{"compound": "trigonal Cu₂GaCrO₄", "space_group": "P3̄m1, trigonal", "system": "(011̄1) facet, top layer half a layer of O, then half a layer of CuO, half a layer of Ga, half a layer of CuO, half a layer of O and Cr", "method": "r²SCAN+U", "filled surface-state level above Ev [eV]": 0.34, "lowest empty surface level below the bottom of the conduction band [eV]": 0.36, "mean of the two principal surface stresses (tension positive) [N/m]": 0.8}
{"compound": "tetragonal BaMnSbF", "space_group": "P4/nmm, tetragonal", "system": "(101) facet, top layer Sb, then MnF", "method": "r²SCAN+rVV10", "filled surface-state level above Ev [eV]": 0.30, "mean of the two principal surface stresses (tension positive) [N/m]": 0.3}
{"compound": "BaLa2Te4", "space_group": "Cmcm", "system": "(001) surface, ending in half a plane of BaTe over Te", "method": "r²SCAN+rVV10", "filled surface-state level above Ev [eV]": 0.34, "mean of the two principal surface stresses (tension positive) [N/m]": -0.1}
{"compound": "cubic Cd₃BeSe₄", "space_group": "P4̄3m, cubic", "system": "(210) facet, top layer half a layer of Cd, then Se", "method": "r²SCAN+rVV10", "filled surface-state level above Ev [eV]": 0.82, "mean of the two principal surface stresses (tension positive) [N/m]": 0.1}
{"compound": "Dy2Sn2O7", "space_group": "Fd-3m", "system": "(110) surface, ending in half a plane of O over half a plane of DySn, half a plane of O and DySnO3", "method": "r²SCAN", "remark": "4f levels left out", "filled surface-state level above Ev [eV]": 0.32, "lowest empty surface level below the bottom of the conduction band [eV]": 0.66, "mean of the two principal surface stresses (tension positive) [N/m]": 2.0}
{"compound": "monoclinic Cs₆GaSb₃", "space_group": "P2₁/m, monoclinic", "system": "(101̄) facet, top layer Cs, then Cs and Ga", "method": "r²SCAN+rVV10", "filled surface-state level above Ev [eV]": 0.15, "mean of the two principal surface stresses (tension positive) [N/m]": -0.1}
{"compound": "monoclinic BiScO₄", "space_group": "P2/c, monoclinic", "system": "(010) facet, top layer 2 O, then Sc", "method": "r²SCAN", "filled surface-state level above Ev [eV]": 0.16, "mean of the two principal surface stresses (tension positive) [N/m]": 1.3}
{"compound": "orthorhombic sodium tetrachlorozincate", "space_group": "Pnma, orthorhombic", "system": "(010) facet, top layer half a layer of Na, then Cl", "method": "r²SCAN", "filled surface-state level above Ev [eV]": 0.33, "mean of the two principal surface stresses (tension positive) [N/m]": 0.2}
{"compound": "monoclinic CaNb(PO₄)₂", "space_group": "C2/m, monoclinic", "system": "(001) facet, top layer half a layer of Ca, then O", "method": "r²SCAN", "filled surface-state level above Ev [eV]": 0.33, "mean of the two principal surface stresses (tension positive) [N/m]": -0.9}
{"compound": "monoclinic Bi₂Pd(SeO₃)₄", "space_group": "P2₁/c, monoclinic", "system": "(101̄) facet, top layer half a layer of Se₂O₄, then O, Bi, O, SeO, PdO₂, SeO, O, Bi, O, Se₂O₄ and O", "method": "r²SCAN", "filled surface-state level above Ev [eV]": 0.30, "mean of the two principal surface stresses (tension positive) [N/m]": 0.5}
{"compound": "SrMgCoF6", "space_group": "P-31c", "system": "(10-10) surface, ending in half a plane of Sr2F4 over MgCo", "method": "r²SCAN+U", "filled surface-state level above Ev [eV]": 0.14, "mean of the two principal surface stresses (tension positive) [N/m]": -0.1}
{"compound": "jeremejevite (Al₆(BO₃)₅F₃)", "system": "(0001) facet, top layer BO₃, then 3 Al", "method": "r²SCAN", "filled surface-state level above Ev [eV]": 1.16, "lowest empty surface level below the bottom of the conduction band [eV]": 0.51, "mean of the two principal surface stresses (tension positive) [N/m]": 0.6}
{"compound": "dmitryivanovite (calcium monoaluminate)", "system": "(001) facet, top layer 2 O, then O", "method": "r²SCAN", "filled surface-state level above Ev [eV]": 1.12, "lowest empty surface level below the bottom of the conduction band [eV]": 0.29, "mean of the two principal surface stresses (tension positive) [N/m]": -1.2}
{"compound": "hexagonal CaMg₂(SO₄)₃", "space_group": "P6₃/m, hexagonal", "system": "(112̄0) facet, top layer 2 O, then 2 O, S and 2 S", "method": "r²SCAN", "filled surface-state level above Ev [eV]": 1.31, "mean of the two principal surface stresses (tension positive) [N/m]": 0.0}
{"compound": "monoclinic BaAs₂O₆", "space_group": "C2/c, monoclinic", "system": "(021) facet, top layer 3 O, then O", "method": "r²SCAN", "filled surface-state level above Ev [eV]": 0.36, "mean of the two principal surface stresses (tension positive) [N/m]": 0.8}
{"compound": "defect chalcopyrite ZnGa2S4", "space_group": "I-4", "system": "(110) surface, ending in half a plane of GaS2 over ZnGaS2", "method": "r²SCAN", "filled surface-state level above Ev [eV]": 0.89, "lowest empty surface level below the bottom of the conduction band [eV]": 0.12, "mean of the two principal surface stresses (tension positive) [N/m]": 0.4}
{"compound": "painite (CaAl₉ZrO₁₅(BO₃))", "system": "(112̄0) facet, top layer half a layer of Ca₂Zr₂B₂, then O", "method": "r²SCAN", "filled surface-state level above Ev [eV]": 1.44, "lowest empty surface level below the bottom of the conduction band [eV]": 0.80, "mean of the two principal surface stresses (tension positive) [N/m]": 1.3}
{"compound": "NASICON-type SrZr₄(PO₄)₆", "system": "(101̄4) facet, top layer O, then ZrO", "method": "r²SCAN", "filled surface-state level above Ev [eV]": 0.90, "lowest empty surface level below the bottom of the conduction band [eV]": 0.74, "mean of the two principal surface stresses (tension positive) [N/m]": 0.3}
{"compound": "monoclinic Ba₃Al₂Se₆", "space_group": "C2/c, monoclinic", "system": "(001) facet, top layer Ba, then Se", "method": "r²SCAN+rVV10", "filled surface-state level above Ev [eV]": 0.27, "mean of the two principal surface stresses (tension positive) [N/m]": 0.3}
{"compound": "Bi6Cr2O15", "space_group": "Ccc2", "system": "(100) surface, ending in half a plane of O over O", "method": "r²SCAN", "filled surface-state level above Ev [eV]": 0.67, "lowest empty surface level below the bottom of the conduction band [eV]": 0.18, "mean of the two principal surface stresses (tension positive) [N/m]": -0.1}
{"compound": "rhombohedral Ba₃In(BO₃)₃", "space_group": "R3̄, rhombohedral", "system": "(101̄1) facet, top layer half a layer of InO₂, then 2 O", "method": "r²SCAN", "filled surface-state level above Ev [eV]": 0.79, "lowest empty surface level below the bottom of the conduction band [eV]": 0.32, "mean of the two principal surface stresses (tension positive) [N/m]": 0.9}
{"compound": "powellite (calcium molybdenum oxide)", "system": "(112) facet, top layer O, then O", "method": "r²SCAN", "filled surface-state level above Ev [eV]": 0.18, "mean of the two principal surface stresses (tension positive) [N/m]": 0.6}
{"compound": "monoclinic NaAuS₄O₁₄", "space_group": "P2₁/c, monoclinic", "system": "(101̄) facet, top layer half a layer of O, then O, S, 2 O, half a layer of O, S, half a layer of O, O, O, NaAu, O, S, O, O, 2 O, half a layer of O and S", "method": "r²SCAN", "filled surface-state level above Ev [eV]": 0.18, "mean of the two principal surface stresses (tension positive) [N/m]": 0.0}
{"compound": "triclinic BiNiO(AsO₄)", "space_group": "P1̄, triclinic", "system": "(100) facet, top layer BiO, then O", "method": "r²SCAN+U", "filled surface-state level above Ev [eV]": 0.19, "mean of the two principal surface stresses (tension positive) [N/m]": 0.3}